an isolated pair of neutral B and In atoms, lowest electronic state found, the interaction energy over the bare nuclei's repulsion by scalar-relativistic r2SCAN (remark: not checked against measurements) -> φ(r = 0.4 Å) 0.110, φ(r = 0.45 Å) 0.0915, φ(r = 0.5 Å) 0.0769, φ(r = 0.6 Å) 0.0533, φ(r = 0.7 Å) 0.0363, φ(r = 0.8 Å) 0.0250
pristine Ru(0001), reaction RuCp2 → C10H9Ru* + H* (by C-H scission; RuCp2 = bis(cyclopentadienyl)ruthenium), supercell area 1.01 nm², p_gas = 10 Pa by transition-state theory on rev-vdW-DF2//r2SCAN+rVV10 (remark: this method missed its lab check on sticking probabilities; a higher saddle may lie on the way; assumes that the H is carried off; crowded by its periodic images; the adsorbed molecule has a nearly broken bond) -> log10 of the site-normalized net reaction rate in s⁻¹ at 150 °C, with competing channels neglected 4.2, log10 of the site-normalized net reaction rate in s⁻¹ at 250 °C, with competing channels neglected 4.2, log10 of the site-normalized net reaction rate in s⁻¹ at 350 °C, with competing channels neglected 4.1, log10 of the site-normalized net reaction rate in s⁻¹ at 450 °C, with competing channels neglected 4.1
amorphous Al2O3 with 7.2 OH per nm², surface Al atom (bonded to 6 O; 3.5 Å below the adsorbate-free surface's top heavy atom) beside intact adsorbed CH2, coverage 0.90 per nm² by PBEsol ΔSCF on r2SCAN+rVV10 geometries (remark: one small patch, and a learned potential made the glass; the surface is metastable, as it has a lower form; its calibration, in a metal, may not carry over; at best metastable, as a reacted form is lower; a bond of the surface opens) -> Al 2p3/2 binding energy (referenced to the vacuum level of the adsorbate-free surface, calibrated to one measured line) 78.91 eV
gaseous HfI3, name: hafnium triiodide by r2SCAN-D4//ωB97X-D3(BJ) (remark: not checked against measurements; a ground state's spin is unsure) -> adiabatic EA 1.40 eV
gaseous Rh(MeCp)(CO)2, name: dicarbonyl(methylcyclopentadienyl)rhodium by binary-encounter-Bethe (BEB) theory on Hartree-Fock orbitals with an ωB97M-V threshold (remark: not checked against measurements; Hartree-Fock's electronic state may differ from DFT's) -> total electron ionization cross section at 50 eV 20.9 Å², total electron ionization cross section at 70 eV 22.6 Å², total electron ionization cross section at 100 eV 22.6 Å², total electron ionization cross section at 200 eV 18.6 Å², total electron ionization cross section at 500 eV 11.3 Å², total electron ionization cross section at 1000 eV 6.93 Å²
bare Mo(110), C atom (in C6H5S; bonded to H and 2 C, and to Mo of the surface; C-C 1.43 to 1.46 Å, C-surface Mo 2.23 Å; one of 2 alike) of reacted PhSH (split into C6H5S (on Mo) and H (on Mo)), coverage 0.89 per nm² by RPBE ΔSCF on r2SCAN+rVV10 geometries (remark: its lab check passed, but had no case like this; other products may be lower) -> EB(C 1s) (EF = 0, calibrated to one experimental line) 284.03 eV
single Ir adatom at an A-type step on Ir(111) with Al in every other edge site by transition-state theory on r2SCAN+rVV10 (remark: this method missed its lab check on barriers; the adatom is metastable, as it's lower once it enters or rearranges the surface; the added element's arrangement is assumed) -> k_terrace per path for hopping (T = 25 °C) 7.5e+06 s⁻¹, k_terrace per path for hopping (T = 100 °C) 9.6e+07 s⁻¹, k_terrace per path for hopping (T = 250 °C) 1.7e+09 s⁻¹, k_terrace per path for hopping (T = 400 °C) 8.8e+09 s⁻¹
pseudomorphic Pt film on the bare TiN(100) surface by RPBE (remark: the same calculation in r2SCAN+rVV10 missed its lab check on wetting; includes a change of the substrate itself) -> formation energy per atom of monolayer 1 relative to the unstrained bulk metal (negative = wetting) 0.59 eV, film growth energy per atom for monolayer 2, referenced to the relaxed bulk metal 0.31 eV, areal energy cost of depositing the first monolayer from the bulk metal (negative if favorable) 1.06 J m-2, Eb per atom at 1 ML vs. free atoms (positive = bound) 4.24 eV
near-interface Ga dangling bond with three N back-bonds at HfO2/GaN(0001), 0.7 Å into the GaN from interface 1, the Ga face, (0001), of GaN against HfO2, total charge 0, reaction: Ga• + H2 → Ga-H + H by HISS (remark: one path at one site in one model; the end was held apart, and is no minimum; the released atom ends up bonded, not free; not checked against measurements) -> reaction energy 0.81 eV
two-atom system of uncharged Mg and Ru in free space, lowest-lying state found, classical elastic scattering, repulsive part of the interaction, vs. relative kinetic energy by scalar-relativistic PBE0 (remark: not checked against measurements) -> momentum-transfer cross section at 100 eV 3.52 Å², momentum-transfer cross section at 300 eV 2.09 Å², momentum-transfer cross section at 1000 eV 1.02 Å², momentum-transfer cross section at 3000 eV 0.487 Å²
beryllium-doped ZrO2 in the polar Pca2_1 phase, Be on 3.12% of cation sites with compensating V_O on 1.56% of O sites, (001) film, -2% epitaxial strain, one Zr31BeO63 SQS supercell by DFT-LDA (remark: not checked against measurements) -> calculated band gap Eg (counting any defect levels) 3.62 eV
bare Co(0001) surface, surface Co atom (bonded to 9 Co, and to Cl of the adsorbate; 0.1 Å above the adsorbate-free surface's top heavy atom; one of 6 alike) beside reacted BCl3 (split into BCl (on Co) and 2 × Cl (on Co)), at a coverage of 1.19/nm² by RPBE ΔSCF on r2SCAN+rVV10 geometries (remark: its lab check passed, but had no case like this; its calibration, in a metal, may not carry over; other products may be lower; about the mean of a spin-split line) -> EB(Co 2p3/2) (EF = 0, calibrated to one experimental line) 778.10 eV